formula; symmetry; case; functional; remark; result
NEt3 adsorbed on amorphous SiO2 with 2.1 OSiMe3 and 2.1 OH per nm²; -; molecularly adsorbed at 0.69 per nm²; HSE06-D3//r2SCAN+rVV10; "not checked against measurements; one small patch, and a learned potential made the glass; the surface is metastable, as it has a lower form"; E_slab+ads − E_slab − E_ads,free -0.61 eV
aqueous conversion of [NiF4(H2O)2]²⁻ (distorted octahedral, triplet) to [NiF4]²⁻ (tetrahedral, triplet); -; reaction balanced with liquid water; PBE0-D3(BJ)/SMD//B3LYP-D4 with no outer waters; "not checked against measurements; a species may have a lower form"; standard Gibbs energy change (ΔG°, 25 °C) 0.6 kJ mol⁻¹
rutile SnO2; -; missing Sn atom paired with a H interstitial, charge -2, spin 1/2, about C1 symmetry, nucleus: Sn with 6 O at 2.06 to 2.08 Å, 3.58 Å from the atom with the most spin; PBEsol on HSE06 geometries; -; site spin magnetisation (Voronoi-cell integration) -0.001 electrons
(2×2)-O_fcc/Ir(111) at θ_O = 0.25; -; "Cl atom (in Cl2P; bonded to P) of reacted PCl3 (split into Cl2P (on Ir and O) and Cl (on Ir)), surface coverage 0.98 nm⁻²"; RPBE ΔSCF on r2SCAN+rVV10 geometries; "its lab check passed, but had no case like this; other products may be lower"; Fermi-referenced Cl 2p3/2 XPS binding energy calibrated to a single measured peak 199.04 eV
EI fragmentation of gaseous Ru(NH2) to Ru⁺ (Ru(NH2) + e⁻ → Ru⁺ + NH2 + 2e⁻); -; -; CCSD(T)//ωB97X-D3(BJ); "not checked against measurements; an atom's spin-orbit lowering may be too small"; 0 K thermochemical limit for the reaction 9.86 eV
diamond cubic Si; #227; substitutional In paired with an O interstitial, charge 0, spin 1/2, about Cs symmetry, nucleus: Si with 1 O at 1.62 Å, 2 Si at 2.30 Å and 1 In at 2.65 Å, with the most spin; DFT-HSE06; the isotropic part lacks core polarization; "²⁹Si A-tensor principal component of least magnitude -76.6 MHz; ²⁹Si principal hyperfine coupling constant (intermediate in magnitude) -78.1 MHz; ²⁹Si HF tensor principal value Aii (largest in magnitude) -190 MHz"
amorphous In-Ga-Zn-O (In:Ga:Zn = 10:1:1); -; "O atom (bonded to 3 In and 1 Zn; 3.40 Å from the defect) at an O vacancy (charge +2; the missing O was bonded to 3 In; nearest metals In at 2.1 Å, In at 2.3 Å, In at 2.5 Å, In at 2.9 Å and In at 3.4 Å)"; DFT-r2SCAN; "such values missed their lab check; a learned potential made the glass"; "¹⁷O C_Q -2.81 MHz; asymmetry parameter η of the electric field gradient tensor 0.60"
all-amorphous La2O3-on-HfO2 stack; -; "O atom (bonded to 3 Hf at 1.96 to 2.11 Å; 5.3 Å into the amorphous HfO2 from the interface) in a stack"; PBEsol ΔSCF on HSE06 geometries; "atoms' shifts narrowly missed their lab check; one small model of the interface; includes this model's interface dipole"; "O 1s CLS vs. mean BE inside a-La2O3 1.50 eV; initial-state ΔBE(O 1s) vs. mean line in the a-La2O3 interior 1.07 eV; screening contribution to the O 1s binding energy shift relative to the average in the amorphous La2O3 interior 0.43 eV"